Simulation summary

Q: What does rev-vdW-DF2 give for atomic Cu adsorbed on Al-terminated θ-CuAl2(001) (remark: the surface itself rearranges)?
A: The q_ads (Bader) is -1.17 e, the ΔΦ_ads at an area of 1.46 nm² per adsorbate is 0.07 eV and the ω_max of the adsorbate (harmonic) is 201 1/cm.

Q: What does rev-vdW-DF2 give for SiClI adsorbed on Mo/Si-terminated tetragonal MoSi2(110) (remark: some starts fell apart, so it may be short-lived)?
A: The q_ads (Bader) is -0.32 e, the ΔΦ_ads at an area of 1.25 nm² per adsorbate is 0.30 eV and the ω_max of the adsorbate (harmonic) is 488 1/cm.

Task: estimate the r2SCAN+rVV10 result for Si(nPr)(OMe)3 adsorbed on Ru(0001), with a quarter layer of O in hcp hollows (2×2) (coverage 0.57 per nm², intact).
Answer: adsorbate net charge from Bader analysis 0.08 e and ΔΦ -0.94 eV

Q: What does r2SCAN+rVV10 give for Co(0001) with adsorbed HfBr4 and no other surface species or termination layer (molecular adsorption, coverage 1.19 nm⁻²)?
A: The adsorbate net charge from Bader analysis is -0.41 e, the ΔΦ is -0.49 eV and the unsigned net spin moment of the adsorbate by Hirshfeld population analysis is 0.29 μB.

Task: estimate the r2SCAN+rVV10 result for Cu(111) with adsorbed NH3 and no other surface species or termination layer (molecular adsorption, coverage 1.14 nm⁻²).
Answer: adsorbate net charge from Bader analysis 0.10 e and ΔΦ -1.03 eV

Task: estimate the rev-vdW-DF2 result for CH2OH on Ni(111).
Answer: q_ads (Bader) -0.22 e, ΔΦ_ads at an area of 0.85 nm² per adsorbate -0.65 eV and ω_max of the adsorbate (harmonic) 3527 1/cm

Q: What does r2SCAN+rVV10 give for MoO2Cl2 adsorbed on bare monoclinic HfO2(001) (coverage 0.95 per nm², intact) (remark: partly dissociated, with a bond stretched by over 18%; the surface is metastable, as it has a lower form; at best metastable, as a reacted form is lower in r2SCAN+rVV10; a bond of the surface opens)?
A: The adsorbate net charge from Bader analysis is -0.20 e and the vacuum level shift upon adsorption is 0.86 eV.

Q: What does rev-vdW-DF2 give for CH3C(C)NC on the Co/Si-terminated (100) surface of CoSi?
A: The q_ads (Bader) is -1.37 e, the ΔΦ_ads at an area of 1.17 nm² per adsorbate is -0.15 eV and the ω_max of the adsorbate (harmonic) is 3041 1/cm.

Task: estimate the r2SCAN+rVV10 result for SiH3(NMe2) adsorbed on bare β-Mo2N(001) (molecular adsorption, coverage 0.69 nm⁻²) (remark: partly dissociated, with a bond stretched by over 18%; the surface is metastable, as it has a lower form; at best metastable, as a reacted form is lower in r2SCAN+rVV10).
Answer: adsorbate net charge from Bader analysis -0.65 e and ΔΦ -0.23 eV

Task: estimate the rev-vdW-DF2 result for TiCl on Al-terminated γ-TiAl(110).
Answer: q_ads (Bader) 0.33 e, ΔΦ_ads at an area of 1.37 nm² per adsorbate 0.51 eV and ω_max of the adsorbate (harmonic) 418 1/cm

Task: estimate the rev-vdW-DF2 result for single-atom Si adsorbate on the mixed Al+Ni termination of NiAl(110).
Answer: q_ads (Bader) -0.34 e, ΔΦ_ads at an area of 0.94 nm² per adsorbate 0.03 eV and ω_max of the adsorbate (harmonic) 260 1/cm

Task: estimate the rev-vdW-DF2 result for CH2OH adsorbed on Rh(111) precovered with 9.9 CO per nm² (1.01 nm² cell).
Answer: q_ads (Bader) 0.18 e, Δφ on adsorption -0.39 eV and ω_max of the adsorbate (harmonic) 3420 1/cm

Q: What does r2SCAN+rVV10 give for dicobalt hexacarbonyl tert-butylacetylene adsorbed on bare C54-TiSi2(001) (molecular adsorption, coverage 0.64 nm⁻²) (remark: partly dissociated, with a bond stretched by over 18%; the thin slab distorts; the surface is metastable, as it has a lower form)?
A: The adsorbate net charge from Bader analysis is -6.49 e and the ΔΦ is 0.66 eV.

Task: estimate the rev-vdW-DF2 result for CH2CH on the (111) surface of iridium precovered with 7.8 CH species per nm² (simulation cell of 1.03 nm² in the surface plane).
Answer: q_ads (Bader) -0.25 e, Δφ on adsorption -0.16 eV and ω_max of the adsorbate (harmonic) 2980 1/cm

Q: What does r2SCAN+rVV10 give for MeNHNH2 adsorbed on hydroxylated α-Al2O3(0001), with 15.3 bridging OH per nm² (molecular adsorption, coverage 0.73 nm⁻²)?
A: The adsorbate net charge from Bader analysis is 0.04 e and the vacuum level shift upon adsorption is -0.39 eV.

Task: estimate the rev-vdW-DF2 result for CH2CHCCH2 on Mo(110).
Answer: q_ads (Bader) -1.34 e, ΔΦ_ads at an area of 1.12 nm² per adsorbate -0.44 eV and ω_max of the adsorbate (harmonic) 3012 1/cm